DFT results

Formula	Symmetry	System	Functional	Remark	Specific surface energy [J/m²]
ScAgIn	P-62m	(11-20) surface	DFT (r2SCAN)	-	1.15
rhombohedral CaZr<sub>4</sub>S<sub>8</sub>	#166	(01-15) facet	r2SCAN+rVV10	-	0.61
orthorhombic Cu<sub>9</sub>Al<sub>27</sub>As<sub>17</sub>NSe<sub>18</sub>	#25	(001) facet	DFT (r2SCAN)	-	0.50
La2Sc2O	P4/mmm	(100) surface	r2SCAN+rVV10	-	1.25
rhombohedral Rb<sub>4</sub>BaI<sub>6</sub>	#167	(12-32) facet	r2SCAN+rVV10	-	0.20
orthorhombic Lu<sub>2</sub>Ir<sub>5</sub>B<sub>4</sub>	#69	(021) facet	DFT (r2SCAN)	-	2.19
orthorhombic Y<sub>2</sub>InSn<sub>3</sub>	#38	(115) facet	DFT (r2SCAN)	-	0.90
orthorhombic Ba<sub>2</sub>CaPd<sub>3</sub>O<sub>6</sub>	#69	(011) facet	DFT (r2SCAN)	-	1.10
tetragonal Pt<sub>6</sub>AlSn	#123	(111) facet	DFT (r2SCAN)	perhaps lowered by a distortion	1.75
tetragonal Mn<sub>3</sub>Fe<sub>3</sub>Ga<sub>2</sub>	#115	(001) facet	DFT (r2SCAN)	-	1.77
Sc2Pd3Ag3	P63/mmc	(10-11) surface	DFT (r2SCAN)	-	1.28
tetragonal Sc<sub>2</sub>CuSb<sub>4</sub>	#115	(001) facet	DFT (r2SCAN)	-	0.51